Calculated properties

Task: estimate the HSE06 result for Li$_{10}$Cu$_2$BN$_5$ in R-3m, no. 166.
Answer: ΔH$_f$ -0.5 eV/atom

Q: What does HSE06 give for wurtz-stannite Li$_2$CdSnS$_4$?
A: The ΔH$_f$ is -1.0 eV/atom.

Task: estimate the r²SCAN+U result for KMo$_2$F$_6$ in I-4m2, no. 119.
Answer: ΔH$_f$ -2.6 eV/atom

Q: What does r²SCAN give for MgHgSiTe$_4$ in I-4, no. 82?
A: The ΔH$_f$ is -0.4 eV/atom.

Q: What does r²SCAN give for ZrNiCu4 in F-43m?
A: The ΔH$_f$ is -0.2 eV/atom.

Q: What does r²SCAN give for Li$_2$ReO$_3$ in C2/m, no. 12?
A: The ΔH$_f$ is -2.0 eV/atom.

Task: estimate the r²SCAN result for NaBC in P6$_3$/mmc, no. 194.
Answer: ΔH$_f$ -0.1 eV/atom

Q: What does r²SCAN give for La2CuO4 in P6/mmm?
A: The ΔH$_f$ is -2.6 eV/atom.

Q: What does r²SCAN+U give for KV$_2$O$_4$ in Pmmn, no. 59?
A: The ΔH$_f$ is -2.4 eV/atom.

Q: What does r²SCAN give for ZrTi$_2$Sn in P4$_2$/mmc, no. 131?
A: The ΔH$_f$ is -0.3 eV/atom.

Task: estimate the r²SCAN result for GaTaF$_6$ in R3, no. 146 (spin polarisation off).
Answer: ΔH$_f$ -3.0 eV/atom

Q: What does r²SCAN give for Nb2VAlB8 in P6/mmm?
A: The ΔH$_f$ is -0.6 eV/atom.

Task: estimate the r²SCAN result for CsSn$_2$BS$_6$ in P1, no. 1.
Answer: ΔH$_f$ -0.7 eV/atom

Task: estimate the HSE06 result for KMgSb in P4/nmm, no. 129.
Answer: ΔH$_f$ -0.7 eV/atom

Task: estimate the r²SCAN+rVV10 result for CdNiF$_6$ in R-3, no. 148.
Answer: ΔH$_f$ -2.0 eV/atom

Task: estimate the PBE result for Zr4V2O11 in C2/m.
Answer: ΔH$_f$ -3.0 eV/atom

Q: What does r²SCAN give for LuOs in Fm-3m (no spin)?
A: The ΔH$_f$ is 0.8 eV/atom.

Q: What does r²SCAN give for Co$_2$BeSi in Fm-3m, no. 225?
A: The ΔH$_f$ is -0.5 eV/atom.

Task: estimate the r²SCAN+rVV10 result for MoCl$_2$F in C2/m, no. 12.
Answer: ΔH$_f$ -1.7 eV/atom

Task: estimate the r²SCAN result for ScCr$_2$Al$_4$ in I4/mmm, no. 139.
Answer: ΔH$_f$ -0.3 eV/atom

Q: What does PBEsol give for osmium dioxide (OsO$_2$) in C2/m, no. 12?
A: The ΔH$_f$ is -1.0 eV/atom.
As measured, OsO2 (P42/mnm) has a formation enthalpy of -70.4 kcal/mol (298 K).

Q: What does PBEsol give for Sc$_2$MgGe$_2$ in P4/mbm, no. 127?
A: The ΔH$_f$ is -0.8 eV/atom.

Task: estimate the r²SCAN+rVV10 result for Ge2W5As2Te10 in P3m1.
Answer: ΔH$_f$ -0.1 eV/atom

Q: What does r²SCAN give for LiGdO$_2$ in Cmc2$_1$, no. 36?
A: The ΔH$_f$ is -3.0 eV/atom.